DFT results

DFT (PBEsol) run on Ba2Sr3Ca4(100) surface (#12), 8.3 Å slab finished: surface formation energy = 0.50 J m-2
PET-OMAD-S (machine-learned potential) run on ordered In0.4Ga0.6As0.2Sb0.8(100) surface (#44), 6.6 Å slab finished: surface formation energy = 0.48 J m-2
r2SCAN+SOC run on YCu4Al2 (I4/mmm), (101) surface, 7.9 Å film (remark: doubtful: it includes the strain energy of another functional's geometry) finished: surface formation energy = 1.60 J m-2
HSE06 hybrid DFT run on AgAl3(110) surface (#129), 4.1 Å slab (remark: doubtful: it includes the strain energy of another functional's geometry) finished: surface formation energy = 1.05 J m-2
HSE06 hybrid DFT run on Sc2Se2Te(100) surface (#71), 3.9 Å slab finished: surface formation energy = 0.60 J m-2
DFT (PBEsol) run on RuIr2NiAl4 (P4mm), (110) surface, 4.2 Å film finished: surface formation energy = 2.40 J m-2
DFT-LDA run on TaW3(010) surface (#71), 9.0 Å slab (remark: doubtful: it includes the strain energy of another functional's geometry) finished: surface formation energy = 3.64 J m-2
PET-OMat-S (machine-learned potential) run on Sr2Cu6As5 (I4/mmm), (101) surface, 12.4 Å film (remark: doubtful: the cells may differ in a second way, such as a distortion that only some of them made, so their differences needn't come from the stated change) finished: surface formation energy = 0.64 J m-2
r2SCAN+rVV10 run on Heusler Ni2CuSb(110) surface, 4.2 Å slab finished: surface formation energy = 1.37 J m-2
PET-OMat-S (machine-learned potential) run on NiCu5Al4(010) surface (#8), 4.1 Å slab finished: surface formation energy = 1.34 J m-2
MACE-MPA-0 (machine-learned potential) run on Ti3In2Se6(010) surface (#12), 5.3 Å slab finished: surface formation energy = 0.50 J m-2
r2SCAN meta-GGA run on NaLi2Sb (Fm-3m), (110) surface, 7.2 Å film finished: surface formation energy = 0.58 J m-2